| formula | symmetry | functional | formation enthalpy [eV atom⁻¹] |
|---|---|---|---|
| MgBeGe2Sb4 | I-4 | MACE-MPA-0 (machine-learned potential) | 0.03 |
| orthorhombic WPt₂Ni intermetallic | Pmmm | PET-OMat-S (machine-learned potential) | -0.23 |